Calculated properties

compound; symmetry; case; method; result
Zr3Ir; C2; Co substituting for Ir, 1 in 8; HSE; substitution energy E_sub 2.47 eV
CdZnI4; P-4m2, no. 115; gallium substitutional on zinc, 1-in-4 replacement; HSE06+D3(BJ); "calculated widest gap in the density of states around EF 1.555 eV; calculated occupied-unoccupied gap 0.000 eV"